Within r2SCAN+rVV10, Au atom occupying the N lattice site of a freestanding h-BN single layer (remark: such values missed their lab check) is found to have a (+2/+1) charge transition level above the VBM of -1.39 eV, a CTL (+2/+1) w.r.t. vacuum of -7.43 eV, a (+1/0) charge transition level above the VBM of 1.12 eV, a CTL (+1/0) w.r.t. vacuum of -4.93 eV, a (0/-1) charge transition level above the VBM of 4.60 eV and a CTL (0/-1) w.r.t. vacuum of -1.44 eV.
B on In's site in free-standing monolayer InSe was studied in DFT-HSE06 (remark: a charge is only barely stable; such values missed their lab check), where its (+1/0) charge transition level above the VBM equals 0.01 eV, its (+1/0) charge transition level below the CBM equals 2.26 eV and its CTL (+1/0) w.r.t. vacuum equals -6.43 eV.
The point defect Al_Hf in monoclinic HfO₂ (total magnetization (μB): 1 for q = 0, 0 for q = -1) was studied in DFT-HSE06 (remark: the same atoms are lower as another defect), where its (0/-1) charge transition level above the VBM equals 0.86 eV and its (0/-1) charge transition level below the CBM equals 4.86 eV.
S on Ge's site in GeSi3 (P-4m2) (an ordered alloy) was studied in DD-RSH-CAM (remark: a less sure level; may be too deep; a charge may not be stable; this method missed its lab check), where its (+1/0) charge transition level above the VBM equals 0.54 eV and its (+1/0) charge transition level below the CBM equals 0.35 eV.
Within HSE06 + a hydrogenic model with r2SCAN's band mass, the point defect Be_Al in zinc-blende AlAs (F4̄3m, cubic) (remark: not checked against measurements) is found to have a (0/-1) charge transition level above the VBM of 0.10 eV and a (0/-1) charge transition level below the CBM of 1.99 eV.
Within G0W0@r2SCAN + r2SCAN relaxation energies, the point defect Hg_Ga in wurtzite GaN (P6₃mc, hexagonal) (remark: the host's gap may be too narrow; not converged with the cell's size; not checked against measurements) is found to have a (0/-1) charge transition level above the VBM of 0.85 eV. As measured, GaN (wurtzite, P63mc) has a defect level above the valence band of 0.8 eV (for Hg, acceptor, Ga site).
Within r2SCAN+rVV10 with spin–orbit coupling, W on S's site in free-standing monolayer WS2 (2H) under 2% biaxial tension (remark: such values missed their lab check) is found to have a (+1/0) charge transition level above the VBM of 0.40 eV, a (+1/0) charge transition level below the CBM of 1.03 eV, a CTL (+1/0) w.r.t. vacuum of -5.39 eV, a (0/-1) charge transition level above the VBM of 1.45 eV, a (0/-1) charge transition level below the CBM of -0.02 eV and a CTL (0/-1) w.r.t. vacuum of -4.35 eV.
Within DFT-HSE06, the Cᵢ–Al_Si pair in c-Si (lowest formation energy configuration for each q) is found to have a (0/-1) charge transition level above the VBM of 0.78 eV, a pressure coefficient of ε(0/-1) − E_V of 3 meV/GPa and a rate of change with pressure of E_C − E_T for the (0/-1) level of -20 meV/GPa.
Within DFT-HSE06, Al_Sn in free-standing monolayer 1T-SnS₂ (remark: such values missed their lab check) is found to have a (+1/-1) charge transition level above the VBM of 1.05 eV, a (+1/-1) charge transition level below the CBM of 1.48 eV and a CTL (+1/-1) w.r.t. vacuum of -6.40 eV.
Within DFT-r2SCAN, Sn on Ga's site next to a vacancy of O in InGaZnO4 (P2/m) (with its cations ordered, on the O site with 2 Ga + 2 Zn neighbours at a mean 1.99 Å, net spin 1 μB at charge +2 and 0 μB at charge +1) (remark: one charge is never the lowest (negative U); the pair isn't bound at some charges; this method missed its lab check) is found to have a (+2/+1) charge transition level above the VBM of 0.13 eV and a (+2/+1) charge transition level below the CBM of 1.66 eV.
S_Se in free-standing monolayer 1T-SnSe₂ was studied in DFT-HSE06 (remark: the defect holds the carrier little better than the perfect sheet does; such values missed their lab check), where its (+2/0) charge transition level above the VBM equals -0.08 eV, its (+2/0) charge transition level below the CBM equals 1.60 eV and its CTL (+2/0) w.r.t. vacuum equals -6.66 eV.
The point defect Au_Si in 4H-SiC (at a hexagonal (h) Si lattice site, total spin moment 2 μB in the +1 charge state and 3 μB in the 0 charge state) was studied in DFT-r2SCAN (remark: this method missed its lab check), where its (+1/0) charge transition level above the VBM equals 0.27 eV and its (+1/0) charge transition level below the CBM equals 2.34 eV.
an adatom of Si on free-standing monolayer 2H-MoS2 was studied in r2SCAN+rVV10 with spin–orbit coupling (remark: such values missed their lab check), where its (+2/+1) charge transition level above the VBM equals 0.15 eV, its (+2/+1) charge transition level below the CBM equals 1.57 eV, its CTL (+2/+1) w.r.t. vacuum equals -5.97 eV, its (+1/0) charge transition level above the VBM equals 0.90 eV, its (+1/0) charge transition level below the CBM equals 0.83 eV and its CTL (+1/0) w.r.t. vacuum equals -5.23 eV.
Within DFT-r2SCAN, the Hᵢ–Hᵢ pair in sinoite (Si₂N₂O) (lowest formation energy configuration for each q) (remark: the pair may not be bound; not checked against measurements) is found to have a (+2/0) charge transition level above the VBM of 1.03 eV, a pressure coefficient of ε(+2/0) − E_V of 39 meV/GPa and a rate of change with pressure of E_C − E_T for the (+2/0) level of 27 meV/GPa.
Re on W's site beside an adatom of H in free-standing monolayer 2H-WSe2 was studied in rev-vdW-DF2 (remark: the same atoms are lower as another defect; such values missed their lab check), where its (+2/+1) charge transition level above the VBM equals -0.32 eV, its (+2/+1) charge transition level below the CBM equals 1.92 eV, its CTL (+2/+1) w.r.t. vacuum equals -5.63 eV, its (+1/0) charge transition level above the VBM equals 0.10 eV, its (+1/0) charge transition level below the CBM equals 1.50 eV and its CTL (+1/0) w.r.t. vacuum equals -5.22 eV.
K replacing Zn in wurtzite ZnO (P6_3mc) (most favourable atomic arrangement for each defect charge) was studied in HSEsol (remark: not checked against measurements), where its (0/-1) charge transition level above the VBM equals 0.28 eV, its pressure coefficient of ε(0/-1) − E_V equals -11 meV/GPa and its rate of change with pressure of E_C − E_T for the (0/-1) level equals 26 meV/GPa.